PBEsol predicts that Cu substituting for Au (11-fold site) in CoAu2In2 (P3m1) (1 in 12) has a substitution energy of 0.30 eV.
HSE06 predicts that silicon at the gallium position (Si_Ga) in RuPdGaAl (F-43m, No. 216) (1-in-8 replacement) (remark: doubtful: it includes the strain energy of another functional's geometry) has a substitution energy of 0.41 eV.
LDA gives germanium at the nickel position (Ge_Ni) in Cu3Au-type Ni3Sn (1-in-24 replacement) (remark: doubtful: it includes the strain energy of another functional's geometry) a substitution energy of 0.90 eV.
PBEsol predicts that cadmium at the indium position (Cd_In) in RhPdIn2 (P4/mmm, No. 123) (1-in-16 replacement) has a substitution energy of 0.09 eV.
r²SCAN+rVV10 gives N substituting for O (site 7 of 8) in HfTiGe2O8 (Pm) (1 in 32) a substitution energy of 4.53 eV.
r2SCAN predicts that Br substituting for Sb in AlSb (F-43m) (1 in 16) has a substitution energy of 2.05 eV.
r²SCAN+D3(BJ)-ATM gives Si substituting for Ga (site 1 of 3) in Ga3AlN3P (Pm) (1 in 12) a substitution energy of 0.67 eV.
BEEF-vdW gives silicon at the carbon position (Si_C) in MgLa2CoC (P4/mmm, No. 123) (1-in-6 replacement) (remark: doubtful: it includes the strain energy of another functional's geometry) a substitution energy of 0.17 eV.
r²SCAN+rVV10 gives zinc at the indium position (Zn_In) in Zr5InPb3 (P63/mcm, No. 193) (1-in-4 replacement) (remark: doubtful: it includes the strain energy of another functional's geometry) a substitution energy of -0.21 eV.
r2SCAN predicts that sodium at the silicon position (Na_Si) (6-fold site) in Pt2Si3 (P63/mmc, No. 194) (1-in-18 replacement) has a substitution energy of -0.06 eV.
r2SCAN predicts that Hf substituting for Y in MgY2Ni9 (C2/m) (1 in 6) (remark: doubtful: it includes the strain energy of another functional's geometry) has a substitution energy of -0.18 eV.
PBEsol predicts that tantalum at the titanium position (Ta_Ti) in ScTi2Fe3 (P4/mmm, No. 123) (1-in-8 replacement) has a substitution energy of -0.04 eV.
rev-vdW-DF2 gives copper at the zinc position (Cu_Zn) in Nb6WZn (I4/mmm, No. 139) (1-in-4 replacement) (remark: doubtful: it includes the strain energy of another functional's geometry) a substitution energy of 0.24 eV.
r2SCAN gives cobalt at the chromium position (Co_Cr) (8-fold site) in Cr5Ge3C (P63/mcm, No. 193) (1-in-20 replacement) (remark: doubtful) a substitution energy of -1.01 eV.
vdW-DF-C09 gives Cd substituting for Ag (9-fold site) in CaAg4Al6 (P-6m2) (1 in 12) (remark: doubtful: it includes the strain energy of another functional's geometry) a substitution energy of 0.90 eV.
LDA gives arsenic at the niobium position (As_Nb) in rhombohedral lithium niobate (R3c, No. 161) (1-in-8 replacement) (remark: doubtful: it includes the strain energy of another functional's geometry) a substitution energy of 5.93 eV.